ωB97X-D3(BJ) gives gaseous Ta(CH3)3ClF a dipole moment of 0.55 D. r2SCAN meta-GGA predicts that Br_i migration in iridium monosilicide (Pnma, no. 62) (resting state: Br_Si + kicked-out Si, values at the highest TS for 3D diffusion, Br coordination: 4 Si + 2 Ir, off-lattice host Si) (remark: rough, from a coarse k-mesh) has a relaxation volume of 23.2 Å³. DD-r²SCAN predicts that the (H_i + Ca_Hf) complex in monoclinic hafnium oxide (lowest-energy configuration for each charge state) (remark: not checked against measurements) has a relaxation volume (charge -1, Fermi level at the valence band top) of 9.3 Å³, a relaxation volume (charge -1, Fermi level at the conduction band bottom) of 8.0 Å³, a slope of the formation energy with tensile biaxial strain in the (001) plane (charge -1, Fermi level at the valence band top) of -182 meV/% and a slope of the formation energy with tensile strain under uniaxial stress along [100] (charge -1, Fermi level at the valence band top) of -122 meV/%. r²SCAN+rVV10 gives the reaction Ta-N + NH3 → Ta-NH2 + H-N of one molecule with one Ta-N bond in amorphous Ta3N5 network (for one 2.06 Å Ta–N linkage taken as typical, its attacked Ta having 5 bonds to N and its outgoing N bridging 4 Ta at 100°, 112° and 134° to the linkage) (remark: a learned potential made the glass; other bonds change too; the attacked bond doesn't fully break) a zero-point correction to the transition-state energy (relative to the free gas and the empty glass) of -0.01 eV and a zero-point correction to the reaction energy (from the free gas and the empty glass) of 0.11 eV.